Task: estimate the r2SCAN+SOC result for FeRh4Ir4 (I4/mmm, tetragonal).
Answer: Ir orbital moment for magnetization along the c axis 0.054 Bohr magnetons, μ_orb of Fe (spins ∥ [110]) 0.101 Bohr magnetons, μ_orb of Rh (spins ∥ [110]) -0.001 Bohr magnetons and μ_orb of Ir (spins ∥ [110]) 0.053 Bohr magnetons

Q: What does r2SCAN+SOC give for V3Cr2Ni (P4/mmm, tetragonal)?
A: The Ni orbital moment for magnetization along the c axis is 0.018 Bohr magnetons, the orbital moment μ_L of Cr for spins parallel to the a axis is -0.005 Bohr magnetons and the orbital moment μ_L of Ni for spins parallel to the a axis is 0.017 Bohr magnetons.

Q: What does r2SCAN+SOC give for VFe2Pd5 (Pbam)?
A: The Fe orbital moment for magnetization along the b axis is 0.062 Bohr magnetons, the V orbital moment for magnetization along the c axis is 0.008 Bohr magnetons and the Fe orbital moment for magnetization along the c axis is 0.057 Bohr magnetons.

Task: estimate the r2SCAN+SOC result for ZrNbMn2 (P4/mmm, tetragonal).
Answer: Zr orbital moment for magnetization along the c axis -0.030 Bohr magnetons and orbital moment μ_L of Zr for spins parallel to the a axis -0.020 Bohr magnetons

Task: estimate the r2SCAN+SOC result for LaCrAl5 (P4/mmm, tetragonal).
Answer: Cr orbital moment for magnetization along the c axis -0.012 Bohr magnetons and orbital moment μ_L of Cr for spins parallel to the a axis -0.006 Bohr magnetons

Q: What does r2SCAN+SOC give for CoPt (P4/nmm, tetragonal)?
A: The Co orbital moment for magnetization along the c axis is 0.067 Bohr magnetons, the Pt orbital moment for magnetization along the c axis is 0.080 Bohr magnetons, the orbital moment μ_L of Co for spins parallel to the a axis is 0.065 Bohr magnetons and the orbital moment μ_L of Pt for spins parallel to the a axis is 0.085 Bohr magnetons.

Q: What does r2SCAN+SOC give for Ni4Pt4Cu (I4/mmm, tetragonal)?
A: The Ni orbital moment for magnetization along the c axis is 0.026 Bohr magnetons, the Pt orbital moment for magnetization along the c axis is 0.082 Bohr magnetons, the orbital moment μ_L of Ni for spins parallel to the a axis is 0.028 Bohr magnetons and the orbital moment μ_L of Cu for spins parallel to the a axis is -0.006 Bohr magnetons.

Q: What does r2SCAN+SOC give for MnNi9Ga2 (P4/mmm, tetragonal)?
A: The Mn orbital moment for magnetization along the c axis is 0.013 Bohr magnetons and the orbital moment μ_L of Mn for spins parallel to the a axis is 0.014 Bohr magnetons.